{"formula": "NaOH", "sg": "#11", "xc": "r²SCAN+rVV10", "Pugh's ratio B/G": 1.71, "longitudinal sound velocity vL [km/s]": 5.27, "transverse elastic wave velocity vt [km/s]": 3.02, "average sound velocity [km/s]": 3.36, "θD [K]": 468, "minimum lattice thermal conductivity [W/m-K]": 1.4}
{"formula": "cubic antiperovskite Na3OCl", "xc": "DFT (r2SCAN)", "Pugh's ratio B/G": 1.45, "longitudinal sound velocity vL [km/s]": 5.65, "transverse elastic wave velocity vt [km/s]": 3.38, "average sound velocity [km/s]": 3.74, "θD [K]": 427, "minimum lattice thermal conductivity [W/m-K]": 1.0}